Calculations on CoPt4 [R-3m] (spins parallel) with PBEsol+SOC yield a net magnetization of 0.50 μB per atom.
With r²SCAN, we obtain for Ba3 Fe1 O9 Sn2 [#164] (at 10 GPa) a net magnetization of 0.27 μB per atom.
Calculations on Cu1 Fe1 O4 Sr2 [#12] with PBE0 yield a net magnetization of 0.00 μB per atom.
Calculations on V3WP4O20 [P2] with PBE+U yield a net magnetization of 0.04 μB per atom.
Calculations on Au2 Co2 O6 Te1 [#12] (+4.5% biaxial strain in the (010) plane) with optB86b-vdW+SOC yield a net magnetization of 0.54 μB per atom.
With LDA, we obtain for Ni5Cu [P-6m2] (+1.5% biaxial strain in the (0001) plane) a net magnetization of 0.45 μB per atom.
Calculations on CdMnSe2 [Cm] (+1.6% biaxial strain in the (001) plane) with PBE0 yield a net magnetization of 0.00 μB per atom.
With HSE06, we obtain for B1 Fe3 [#121] (-3.6% biaxial strain in the (100) plane, other dimensions held) a net magnetization of 1.98 μB per atom.